Calculated properties

Q: What does r²SCAN on HSE06 geometries give for Mg on Hf's site next to Ta on Hf's site in HfZrO4 (space group Pc) (polar orthorhombic phase, Hf and Zr in alternate (001) planes, charge -2, spin 1/2, about C1 symmetry, nucleus: O with 1 Ta at 2.12 Å, 2 Zr at 2.15 to 2.23 Å and 1 Hf at 2.25 Å, 2.12 Å from the atom with the most spin) (remark: in a test radical the isotropic part was over 25% off the all-electron value)?
A: The isotropic ¹⁷O hyperfine coupling a is -2.48 MHz and the axial ¹⁷O hyperfine coupling b (A∥ = a + 2b) is -3.24 MHz.

Task: estimate the r²SCAN on HSE06 geometries result for Si on Y's site next to Zr on Y's site in cubic Y2O3 (space group Ia-3) (charge +1, spin 1/2, on the Y site with 6 O at a mean 2.28 Å and the Y site with 6 O at a mean 2.28 Å, about C1 symmetry, nucleus: O with 1 Zr at 2.14 Å and 3 Y at 2.29 to 2.36 Å, 2.14 Å from the atom with the most spin) (remark: this charge is never the stable one; in a test radical the isotropic part was over 25% off the all-electron value).
Answer: isotropic ¹⁷O hyperfine coupling a -11.7 MHz and axial ¹⁷O hyperfine coupling b (A∥ = a + 2b) -2.76 MHz

Task: estimate the PBEsol on HSE06 geometries result for Ti on Hf's site next to interstitial O in monoclinic HfO2 (space group P21/c) (charge +1, spin 1/2, about C1 symmetry, nucleus: O with 3 Hf at 2.04 to 2.13 Å and 1 O at 2.33 Å, 2.33 Å from the atom with the most spin).
Answer: isotropic ¹⁷O hyperfine coupling a -16.3 MHz, axial ¹⁷O hyperfine coupling b (A∥ = a + 2b) -15.9 MHz, quadrupole coupling eQVzz/h of ¹⁷O 0.97 MHz and net spin on the atom (in its Voronoi cell) 0.098 electrons

Task: estimate the HSE06 result for Pb replacing Zr (Pb_Zr) in monoclinic zirconium dioxide (charge +1, spin 1/2, about C1 symmetry, nucleus: O with 3 Zr at 2.06 to 2.14 Å, 4.94 Å from the atom with the most spin).
Answer: isotropic ¹⁷O hyperfine coupling a -3.04 MHz, axial ¹⁷O hyperfine coupling b (A∥ = a + 2b) -3.61 MHz, quadrupole coupling eQVzz/h of ¹⁷O 0.63 MHz, field-gradient asymmetry η 0.72, net spin on the atom (in its Voronoi cell) 0.020 electrons and net s spin on the atom (in its PAW sphere) 0.001 electrons

Q: What does DD-PBE0 on HSE06 geometries give for a Ti–vacancy defect pair (Ti_Mg–Va_O) in MgO (magnesia) (charge 0, spin 1, about C4v symmetry, nucleus: O with 5 Mg at 2.08 to 2.10 Å and 1 Ti at 2.27 Å, 2.27 Å from the atom with the most spin)?
A: The isotropic ¹⁷O hyperfine coupling a is 0.45 MHz, the axial ¹⁷O hyperfine coupling b (A∥ = a + 2b) is 0.73 MHz, the quadrupole coupling eQVzz/h of ¹⁷O is -0.36 MHz and the net spin on the atom (in its Voronoi cell) is 0.032 electrons.

Q: What does HSE06 give for a Ca–Mg defect pair (Ca_Al–Mg_Al) in corundum (aluminum oxide) (charge -1, spin 1/2, about C1 symmetry, nucleus: O with 2 Al at 1.85 to 1.92 Å, 1 Mg at 1.99 Å and 1 Ca at 2.12 Å, with the most spin)?
A: The isotropic ¹⁷O hyperfine coupling a is -71.1 MHz, the axial ¹⁷O hyperfine coupling b (A∥ = a + 2b) is -81.8 MHz, the quadrupole coupling eQVzz/h of ¹⁷O is -8.42 MHz, the field-gradient asymmetry η is 0.57, the net spin on the atom (in its Voronoi cell) is 0.497 electrons and the net s spin on the atom (in its PAW sphere) is 0.012 electrons.

Q: What does r²SCAN on HSE06 geometries give for vanadium replacing Ge in rutile germania (charge 0, spin 1/2, about D2h symmetry, nucleus: O with 3 Ge at 1.88 to 1.91 Å, 3.34 Å from the atom with the most spin, mean of 4 alike) (remark: in a test radical the isotropic part was over 25% off the all-electron value)?
A: The isotropic ¹⁷O hyperfine coupling a is -0.69 MHz and the axial ¹⁷O hyperfine coupling b (A∥ = a + 2b) is -0.24 MHz.

Task: estimate the DD-PBE0 on HSE06 geometries result for a B–P defect pair (B_Si–P_Si) in hafnon (hafnium orthosilicate) (charge +1, spin 1/2, about Cs symmetry, nucleus: O with 1 B at 1.46 Å and 2 Hf at 2.15 to 2.20 Å, 2.5 Å from the atom with the most spin, mean of 2 alike).
Answer: isotropic ¹⁷O hyperfine coupling a -4.25 MHz, axial ¹⁷O hyperfine coupling b (A∥ = a + 2b) -7.10 MHz, quadrupole coupling eQVzz/h of ¹⁷O -4.03 MHz and net spin on the atom (in its Voronoi cell) 0.038 electrons